- triclinic BaSi7P10 [P1, #1]: r2SCAN shifted to the HSE06 gap static refractive index n(0) 3.14, clamped-ion dielectric permittivity ε(∞) 9.88, 589 nm refractive index 3.57, birefringence Δn at long wavelengths 0.080, 589 nm birefringence 0.130, optical absorption edge at 1 μm⁻¹ (direct transitions only) 1.68 eV
- cubic sodium lead bromide Na6PbBr8 [Fm-3m, #225]: r2SCAN shifted to the HSE06 gap + spin-orbit coupling static refractive index n(0) 1.83, clamped-ion dielectric permittivity ε(∞) 3.36, 589 nm refractive index 1.89, V-number 19, optical absorption edge at 1 μm⁻¹ (direct transitions only) 4.13 eV, calculated optical absorption onset relative to Eg 0.34 eV